First-principles data

According to DFT-PBEsol, Ti3V3Pt2 (R32) has a bulk modulus of 206 GPa.
At the DFT (r2SCAN) level, a neutral O vacancy in BaAu2O2 (I41/amd) (30-atom cell, from the pure elements) shows a defect formation enthalpy ΔH$_f$ of 2.3 eV.
According to r2SCAN+SOC, Ti$_\text{Nb}$ in niobium sulfide (Nb$_3$S$_4$) (No. 176) (substitution level 1/12) has an average DOS within approximately ±0.4 eV of the Fermi level of 0.377 states/eV per atom.
According to r2SCAN+rVV10+SOC, a two-dimensional structure of Zr2SSeTe2 (Pm, monoclinic) (3 layers thick) has an average DOS within approximately ±0.2 eV of the Fermi level of 0.143 states/eV per atom.
According to DFT (LDA), V$_\text{S}$ (q = 0) (site 4 of 4) in cesium indium sulfide (CsIn$_5$S$_8$) (No. 12) (periodic cell with 28 atoms) has a calculated largest energy gap near the Fermi level of 1.136 eV and a calculated E$_{gap}$ (HOMO-LUMO) of 1.136 eV.
According to WC, a sheet of WMoSeTe3 (remark: doubtful) has a valence band maximum below the vacuum level of 5.1 eV.
According to DFT (r2SCAN), Ag$_\text{Zn}$ in nickel zinc carbide (Ni$_6$Zn$_2$C) (No. 225) (substitution level 1/8) has a cell parameter a of 7.251 angstrom, an average distance from the dopant site to its 12 nearest neighbors of 2.616 angstrom and a relative variation of the volume per atom of 1.049 %.
According to HISS, the (11-20) surface of SrHOBr (P63mc) (4.1 Å film) has a valence band maximum below the vacuum level of 7.8 eV.
At the hybrid DFT (HSE06) level, the (010) surface of K2VCl3F (Immm) (9.8 Å film) (remark: not the ground state) shows a largest local spin magnetic moment μ$_{spin}$ of 2.421 Bohr magnetons.
At the HISS level, SnSi$_8$C (No. 160) shows a calculated energy band gap of 0.0 eV.
According to SevenNet-0 (machine-learned potential), V$_\text{O}$ (q = 0) (next to 1 Te) in SrTeO$_4$ (No. 15) (24-atom supercell, referenced to the pure elements) has a defect formation enthalpy ΔH$_f$ of 1.4 eV.
According to BEEF-vdW, Mo substituting for Cr in V4CrMn3 (P4/mmm) (1 in 4) (remark: doubtful: it includes the strain energy of another functional's geometry) has a ΔE$_{sub}$ of 0.4 eV.
According to PET-OMAD-S (machine-learned potential), a (001)-oriented surface of yttrium scandium nitride (YSc$_2$N$_3$) (No. 129) (13.8 Å thick film) has a surface energy per unit area of 0.9 J/m².
At the hybrid DFT (HSE06) level, a (010)-oriented surface of Pb$_5$S$_2$SeTe$_2$ (No. 12) (6.5 Å thick film) shows a calculated minimum vertical band gap of 0.794 eV.
At the r2SCAN+D3(BJ) level, S$_\text{i}$ (q = 0) in ZrMo$_3$S$_5$Te$_3$ (No. 156) (36-atom supercell, referenced to the pure elements) (remark: doubtful: the cells may differ in a second way, such as a distortion that only some of them made, so their differences needn't come from the stated change) shows a defect formation enthalpy ΔH$_f$ of 0.0 eV.
At the DFT-PBEsol level, the (010) surface of In3GaNAs3 (Cm) (6.0 Å film) shows a surface energy per unit area of 0.6 J/m².